DFT results

Crystal; Space group; Case; Method; Remark; Result
chalcopyrite CdGeAs2; I-42d; -; PBEsol+D3; -; mean atomic volume 24 Å³/atom
PdNiGe₂; #11; under 6 GPa pressure; optB88-vdW; -; theoretical E_gap 0.0 eV
PtCo₄Ni; #156; -; MS-PBEl; -; net magnetization 1.3 μ_B/atom
W₂CoAl₃; #166; -3% equibiaxial strain in (0001); DFT-r2SCAN; -; "electronic DOS in a window of about ±0.2 eV centered on the Fermi energy 0.273 states/eV per atom; strain energy per atom 37.21 meV per atom; ⟨σ_∥⟩ (tension positive) -15.37 GPa"
Sr₂RuAlO₆; #225; -; DFT-r2SCAN; not the ground state; mean atomic volume 11 Å³/atom
Ti₃S₃SeTe₂; #8; -; r2SCAN+D3(BJ); -; theoretical smallest valence-to-conduction band gap at the same k-point 0.376 eV
C₄H₁₂F₄O₂Se₂Sn₂; #2; [100] axis strained uniaxially by -1.2%; HSE06+D3; -; mean atomic volume 12 Å³/atom
Co₃IrGe₄; #12; -; DFT-r2SCAN; -; electronic DOS in a window of about ±0.2 eV centered on the Fermi energy 0.500 states/eV per atom
Cu₂NCl; #187; -; DFT-PBEsol; -; "mass density 4.747 g/cm³; mean nearest-neighbor separation 2.006 Å; a 3.405 Å; c 18.45 Å; mean first-shell distance at the Cl site 2.113 Å"
TiAu4Zn3; P4/mmm; -; DFT-r2SCAN; -; electronic DOS in a window of about ±0.4 eV centered on the Fermi energy 0.451 states/eV per atom
PbCd₂ZnSe₄; #8; -0.8% equibiaxial strain in (010); DFT-HSE06; -; theoretical E_gap 1.0 eV
Pu₄As₃P; #221; -; CHGNet 0.3.0 (machine-learned potential); -; mean atomic volume 24 Å³/atom
MnCr4Al; F-43m; -; PET-OMat-S (machine-learned potential); -; "longitudinal acoustic velocity (polycrystalline average) 6.648 km/s; transverse sound velocity v_t of the polycrystalline aggregate 3.473 km/s; Debye temperature from elastic constants 499.8 K"
A15 V₃Au; -; [110] axis strained uniaxially by +1%; DFT-r2SCAN; -; "electronic DOS in a window of about ±0.2 eV centered on the Fermi energy 1.595 states/eV per atom; strain energy per atom 0.741 meV per atom; stress along the uniaxial loading direction (positive for tension) 1.783 GPa"
Mn₅In₂Al; #139; -; DFT-PBEsol; -; "single-crystal elastic constant C44 96.66 GPa; ν_H 0.292; longitudinal acoustic velocity (polycrystalline average) 5.407 km/s; transverse sound velocity v_t of the polycrystalline aggregate 2.931 km/s; Debye temperature from elastic constants 405.9 K"
GeSi₅; #21; -1.5% equibiaxial strain in (001); DFT-HSE06; -; mean atomic volume 20 Å³/atom
MgSnS₂; #129; -; N12-SX; doubtful; "strong-absorption onset (α = 10 μm⁻¹) 2.171 eV; 589 nm extinction coefficient 0.284"
K₄Au₄SnGe; #5; fixed K₄Au₄SnPb cell; DFT-HSE06; -; theoretical E_gap 0.0 eV
TaAg₄; #12; -; DFT-HSE06; -; theoretical E_gap 0.0 eV
Hf₂Mn₄Al₃; #164; ferromagnetic (112̄0) planes stacked antiferromagnetically; DFT-PBEsol; -; "electronic DOS in a window of about ±0.4 eV centered on the Fermi energy 0.891 states/eV per atom; maximum site-projected spin moment 1.497 Bohr magnetons; energy referenced to the solution from a ferromagnetic initial guess 32.10 meV per Mn atom"
hexaiodobenzene (C₆I₆); #14; -2.25% equibiaxial strain in (001); r2SCAN+D3(BJ); -; "hole eff. mass (directional harmonic avg.) 1.126 mₑ; strain energy per atom 2.419 meV per atom; ⟨σ_∥⟩ (tension positive) -0.748 GPa"
CuPtAl₁₂; #148; -; DFT-r2SCAN; -; "mass density 4.526 g/cm³; mean nearest-neighbor separation 2.741 Å; a 7.363 Å; c 13.65 Å; Pt-site bond length averaged over the 12 nearest neighbours 2.773 Å"
SnPt₄S₃Se₇; #156; -1.5% equibiaxial strain in (0001); rev-vdW-DF2; -; "electronic DOS in a window of about ±0.4 eV centered on the Fermi energy 0.221 states/eV per atom; strain energy per atom 4.811 meV per atom; ⟨σ_∥⟩ (tension positive) -2.491 GPa"
wurtzite-derived beryllium silicon nitride; -; -0.75% equibiaxial strain in (001); HSEsol; -; theoretical E_gap 6.3 eV